First-principles data

In3GaN4 (space group P3m1), +2.4% biaxial strain in the (10-10) plane by vdW-DF-cx → strain-induced change in total energy 11.47 meV/atom, average of the two in-plane principal stresses (tension taken as positive) 5.084 GPa
monoclinic Rb₂K₃Cl₅ (space group C2/m), +1.2% biaxial strain in the (010) plane by DFT-PBEsol → strain-induced change in total energy 0.371 meV/atom, average of the two in-plane principal stresses (tension taken as positive) 0.426 GPa